First-principles data

Calculations on ScHfN2 (I41/amd) with DFT (r2SCAN) yield a net magnetization of 0.0 μB/atom.